Computed values

amorphous In-Zn oxide (In:Zn = 1:3), Zn atom (bonded to 4 O; 3.99 Å from the defect) at an O vacancy with one H 3.5 Å away (charge -1; as H on metal; the missing O was bonded to 1 In and 3 Zn; the metals nearest to the vacant site are Zn at 1.5 Å, Zn at 2.0 Å, Zn at 2.1 Å, In at 2.1 Å and In at 3.5 Å) | HSE06 on r2SCAN geometries (remark: such values missed their lab check; a learned potential made the glass; it may ionize in a larger cell; metals trap two of the electrons, and in HSE06 such forms are almost never as stable as charge +1; the sign means little, as η is near 1) | ⁶⁷Zn quadrupolar coupling constant C_Q: -12.6 MHz
zinc-blende AlAs, interstitial Si atom (Si_i), in the lowest form on its migration path | r²SCAN (remark: not checked against measurements) | diagonal component of the isotropic elastic dipole tensor, P_11 = P_22 = P_33 (charge state +2, E_F at VBM, positive for lattice expansion): 5.9 eV